Simulation summary

## Zn at the Cu(111)/Al-terminated wurtzite AlN(0001) coincidence interface, preferred site, area per solute 0.72 nm², surface cell ratio 13:9, relative rotation 13.9°, residual AlN strain -2.2% / -2.2%
r2SCAN results
remark: an idealized interface, with no sites tried inside the AlN
shortest Zn-Cu distance from the solute: 2.54 Å
Bader charge of the Zn solute: 0.25 e
Voronoi volume of the Zn solute: 11.9 Å³